Simulation summary

compound & space group & theory & formation energy [eV/atom] \\
\hline
rhombohedral GaAlO$_{3}$ & R3c & r2SCAN & -2.68 \\